Task: estimate the r²SCAN on HSE06 geometries result for substitutional mercury (HgGe) in germanium (at the measured lattice, charge 0, spin 1, about C3v symmetry, nucleus: Ge with 4 Ge at 2.45 Å, 6.19 Å from the atom with the most spin, mean of 6 alike) (remark: the ground state is unsure; probably depends on the cell's size; sensitive to the k-mesh; the isotropic part lacks core polarization).
Answer: isotropic component of the germanium-73 hyperfine tensor -2.48 MHz and anisotropic ⁷³Ge hyperfine coupling constant b (A∥ = a + 2b) -1.05 MHz

Task: estimate the r²SCAN on HSE06 geometries result for iron incorporated on the silicon sublattice (FeSi) in zinc-blende Si0.5Ge0.5 (an ordered alloy, charge 0, spin 2, about C3v symmetry, nucleus: Ge with 3 Si at 2.39 to 2.40 Å and 1 Fe at 2.47 Å, 2.47 Å from the atom with the most spin) (remark: a mean over unlike nuclei or directions; the isotropic part lacks core polarization).
Answer: isotropic component of the germanium-73 hyperfine tensor -0.30 MHz and anisotropic ⁷³Ge hyperfine coupling constant b (A∥ = a + 2b) 0.84 MHz

Task: estimate the r²SCAN on HSE06 geometries result for a pair made of gallium incorporated on the germanium sublattice and silicon incorporated on the germanium sublattice (GaGe–SiGe) in rutile germania (space group P42/mnm) (charge 0, spin 1/2, about Cs symmetry, nucleus: Ge with 6 O at 1.83 to 2.05 Å, 2.05 Å from the atom with the most spin) (remark: the isotropic part lacks core polarization).
Answer: isotropic component of the germanium-73 hyperfine tensor 4.88 MHz and anisotropic ⁷³Ge hyperfine coupling constant b (A∥ = a + 2b) 0.17 MHz

Task: estimate the HSE06 result for a pair made of germanium incorporated on the aluminum sublattice and an aluminum vacancy (GeAl–VAl) in corundum (aluminum oxide) (charge -1, spin 1/2, about C1 symmetry, nucleus: Ge with 6 O at 1.84 to 1.95 Å, part of the defect, 7.94 Å from the atom with the most spin) (remark: the isotropic part lacks core polarization).
Answer: isotropic component of the germanium-73 hyperfine tensor 0.14 MHz and anisotropic ⁷³Ge hyperfine coupling constant b (A∥ = a + 2b) -0.02 MHz